PBE gives a two-dimensional structure of ordered As2Se1.5S1.5 (remark: doubtful) an ionization potential of 5.32 eV.

PBEsol gives a two-dimensional structure of BiInBr6 (biaxial in-plane strain ε = +4.8%) an ionization potential of 7.26 eV.

PBE predicts that a two-dimensional structure of indium monoselenide (biaxial in-plane strain ε = +4.8%) has an ionization potential of 5.75 eV.

PBE gives a sheet of ScInS3 (remark: doubtful) an ionization potential of 5.34 eV.

LDA predicts that a two-dimensional structure of molybdenum disulfide has an ionization potential of 6.17 eV.

PBEsol predicts that a two-dimensional structure of germanium selenide (uniaxial Δa/a_0 = +4.8% at fixed transverse dimensions, with a the shortest lattice vector) has an ionization potential of 4.66 eV.

LDA predicts that a two-dimensional structure of lead telluride has an ionization potential of 4.59 eV.

LDA gives a sheet of ZrTiSnS6 (remark: doubtful) an ionization potential of 6.42 eV.

PBE gives a two-dimensional structure of platinum diselenide an ionization potential of 5.73 eV.

HSE06 gives a two-dimensional structure of ordered Cd0.5Hg0.5Br2 an ionization potential of 7.90 eV.

PBEsol predicts that a two-dimensional structure of ordered MoTe1.5S0.5 (remark: doubtful) has an ionization potential of 5.22 eV.

PBE0@PBE gives a two-dimensional structure of gallium selenide an ionization potential of 6.65 eV.